First-principles data

AlN (P6₃mc), ordered substitutional alloy with Sc occupying 1/4 of the Al sites, wurtzite-derived Al₃ScN₄ cell in P3m1, no net charge, (0001) planes fully occupied by scandium, shear loading along [1̄21̄0] on (101̄0), relaxed so that only the applied shear stress remains
functional: RPBE
Cauchy shear stress τ under 21% shear deformation: 12.9 GPa
Cauchy shear stress τ under 22.8% shear deformation: 12.8 GPa
Cauchy shear stress τ under 24.5% shear deformation: 12.4 GPa

GaAs (F4̄3m), relaxed (111)[112̄] shear, constant hydrostatic P = 4 GPa, stress and strain measured from the pressurized state
functional: r²SCAN
Cauchy shear stress τ under 1.4% shear deformation: 0.56 GPa
Cauchy shear stress τ under 3.5% shear deformation: 1.32 GPa
Cauchy shear stress τ under 7% shear deformation: 2.47 GPa
Cauchy shear stress τ under 10.5% shear deformation: 3.45 GPa
Cauchy shear stress τ under 14% shear deformation: 4.27 GPa
Cauchy shear stress τ under 17.5% shear deformation: 4.92 GPa

Si (Fd3̄m), ordered substitutional alloy with Ti occupying 1/16 of the Si sites, Si₁₅Ti (F4̄3m), uncharged cell, pure shear stress on (111) along [112̄], other stresses zero
functional: GGA-PBEsol
Cauchy shear stress τ under 1.4% shear deformation: 0.48 GPa
Cauchy shear stress τ under 3.5% shear deformation: 1.18 GPa
Cauchy shear stress τ under 7% shear deformation: 2.25 GPa
Cauchy shear stress τ under 10.5% shear deformation: 3.16 GPa

Ta (Im-3m), in shear on (123) along [11-1], other stresses relaxed
functional: RPBE
Cauchy shear stress τ under 1.4% shear deformation: 0.74 GPa
Cauchy shear stress τ under 3.5% shear deformation: 1.91 GPa
Cauchy shear stress τ under 7% shear deformation: 3.69 GPa
Cauchy shear stress τ under 8.8% shear deformation: 4.29 GPa
Cauchy shear stress τ under 10.5% shear deformation: 4.47 GPa

InP (F4̄3m), ordered substitutional alloy with Ga occupying 1/8 of the In sites, In₇GaP₈ (F4̄3m), uncharged cell, pure shear stress on (111) along [112̄], other stresses zero
functional: RPBE
Cauchy shear stress τ under 21% shear deformation: 3.69 GPa
Cauchy shear stress τ under 24.5% shear deformation: 3.99 GPa
Cauchy shear stress τ under 28% shear deformation: 4.24 GPa
Cauchy shear stress τ under 31.5% shear deformation: 4.43 GPa
Cauchy shear stress τ under 35% shear deformation: 4.55 GPa
Cauchy shear stress τ under 38.5% shear deformation: 4.55 GPa

Ge (Fd3̄m), fully relaxed (111)[1̄1̄2] shear deformation
functional: RPBE
Cauchy shear stress τ under 21% shear deformation: 7.11 GPa

C (Fd3̄m), fully relaxed (111)[1̄1̄2] shear deformation
functional: GGA-PBEsol
remark: past the peak, where the crystal may have given way
Cauchy shear stress τ under 28.4% shear deformation: 125.3 GPa

TaN (P6̄m2), WC prototype, fully relaxed shear in the (112̄2)[1̄1̄23] slip system
functional: RPBE
Cauchy shear stress τ under 1.4% shear deformation: 3.81 GPa
Cauchy shear stress τ under 3.5% shear deformation: 9.69 GPa
Cauchy shear stress τ under 7% shear deformation: 19.8 GPa
Cauchy shear stress τ under 10.5% shear deformation: 30.2 GPa
Cauchy shear stress τ under 14% shear deformation: 40.3 GPa
Cauchy shear stress τ under 17.5% shear deformation: 50.0 GPa